Calculated properties

Task: estimate the optB86b-vdW on r2SCAN geometries result for Ga migration by the vacancy mechanism in NiAl (Pm-3m) (on Ni's site, paired with a vacancy of Ni, rich limits set by the pure elements or spontaneous vacancies, ignoring other compounds) (remark: the same calculation in r2SCAN missed its lab check; an upper bound; diffusion in real samples may be far faster).
Answer: activation energy of diffusion with equilibrium vacancies (Ni-rich) 3.54 eV and activation energy of diffusion with equilibrium vacancies (Al-rich) 2.48 eV